DFT results

1. a shorted capacitor of polar (Pca21) Hf0.5Zr0.5O2 (001) between Mo(110) electrodes, 8 cation planes thick, ordered alloy, bcc Mo strained to fit the film, single domain, polarization counted from cubic fluorite, with Si in place of all the outermost cations at its top interface, polarized toward the top interface, at the interface that the polarization points away from: r²SCAN+rVV10 (remark: not checked against measurements; an interface reacted) areal density of Zr(film)–Mo(electrode) contacts 13.9 per nm², d_min(Zr_film–Mo_electrode) 2.93 Å, mean contact distance between the film's zirconium and the electrode's molybdenum atoms 3.39 Å